Crystal  Symmetry  Case  Theory  Remark  Result
Tl2YBiS4  P-1  -  r²SCAN  -  DOS near E_F (about ±0.4 eV) 0.281 states/eV per atom
CuAlSiO4  I-4  -  PBEsol  -  harmonic mean of the directional hole effective masses 6.884 m_0; Voigt–Reuss–Hill shear modulus 37.14 GPa; Hill-averaged Young's modulus 98.61 GPa; C11 124.9 GPa; C12 60.80 GPa
Hf4Ru3Co  Pmmm  under biaxial strain of +0.5% in the (001) plane  r²SCAN  -  DOS near E_F (about ±0.2 eV) 0.367 states/eV per atom; spin polarization near E_F 45.34 %; largest single-site spin moment (m_max) 1.551 μB
ordered GaTe0.5S0.5  P-3m1  uniaxially strained by +1.6% along [1-100], zero transverse strain  BEEF-vdW  -  ΔE vs. the undeformed cell 1.208 meV atom⁻¹; applied uniaxial stress (σ > 0 for tension) 1.042 GPa
Sr3ZnS4  P4/mmm  -  LDA  -  harmonic mean of the directional hole effective masses 0.705 m_0
CdSc2SnO6  R3  -1% [0001] uniaxial strain  r²SCAN  -  volume 12.4 A^3/atom
GdTaS4  C2/c  -  r²SCAN  -  magnetic moment per atom 1.17 Bohr magnetons per atom
UO2Br  Cmcm  -  rVV10  -  largest single-site spin moment (m_max) 0.862 μB
Ga4SeS3  P1  -  GW (G0W0@r2SCAN)  -  calculated energy gap 2.70 eV
BaCaHgP2  Cmc2_1  -  PBEsol+D3  -  harmonic mean of the directional hole effective masses 0.220 m_0
Ga6PAs5  Cm  under biaxial strain of -3% in the (010) plane  PET-OMat-S (machine-learned potential)  -  ΔE vs. the undeformed cell 17.89 meV atom⁻¹; average in-plane normal stress (+ tensile, − compressive) -4.232 GPa
PbFI  -  sheet, +1% uniaxial strain in its plane, at right angles to a shortest lattice vector  rMS-RPBEl  -  electron affinity (EA) 3.87 eV
CrInTe4  P2/m  with the lattice vectors of CrAuTe4  PBEsol  -  magnetic moment per atom 0.00 Bohr magnetons per atom
Ti2MnIr2PdMg2  P-4m2  -  PET-OMat-S (machine-learned potential)  -  C44 80.84 GPa; polycrystalline Poisson's ratio ν (Hill average) 0.288; longitudinal sound speed in the polycrystalline material 4.574 km s⁻¹; polycrystalline transverse sound velocity 2.494 km s⁻¹; θ_D from elastic constants 336.5 K
Ni4AgAl5  P4/mmm  -  SCAN  doubtful: it includes the strain energy of another functional's geometry  formation enthalpy -0.66 eV per atom
VNi8  I4/mmm  -  PBEsol  -  magnetic moment per atom 0.15 Bohr magnetons per atom